AlIn3P2Sb2 (Pmm2) by PBEsol (remark: without LO-TO splitting) → highest zone-center phonon frequency 349 cm-1
CrB-type MoB, biaxial ε∥ = +1.2%, (100) plane by PBEsol → calculated band gap 0.00 eV; vs observed: unstrained MoB (β, Cmcm): band gap 0 eV (metallic, no gap)
AgPdO2 (Pmmm), biaxial ε∥ = -1%, (001) plane by MACE-MPA-0 (machine-learned potential) → lowest optical phonon at the zone centre (negative if imaginary) 99.88 cm⁻¹
ZnCdBe2Se4 (R3m) by HSE06 → formation energy -0.78 eV/atom
AgYTe2 (P2/m) by r2SCAN → mean electron effective mass 0.39 m_e
InAg3CaSr (Cm) by LDA (remark: doubtful: it includes the strain energy of another functional's geometry) → energy of mixing from Sr2Ag3In and Ca2Ag3In in the Cm structure 5.830 meV/atom
Y2SbTe (P4/mmm) by r2SCAN → calculated band gap 0.00 eV
Cu2LaB2C (I4/mmm), fixed LaIr2B2C cell by vdW-DF-cx → density of states within about 0.2 eV of the Fermi level 0.461 states/eV per atom
MoVS4 (Pm), fixed ZrMoS4 cell by rVV10 → density of states within about 0.2 eV of the Fermi level 0.586 states/eV per atom
Ga2Ag2Mg2Se3S3 (P1) by HSE06 → mean distance from S to its 4 nearest neighbours 2.448 Å
AlNbHf2C4 (Pmmm) by PET-OMAD-S (machine-learned potential) → shear modulus (Hill average) 156.6 GPa, Young's modulus (Hill average) 384.3 GPa, Poisson's ratio (Hill average) 0.227, longitudinal speed of sound in a polycrystal 6.818 km/s, transverse speed of sound in a polycrystal 4.053 km/s, elastic Debye temperature 593.2 K
Ca2AuP (R3m) by PBEsol → volume 25.9 Å³/atom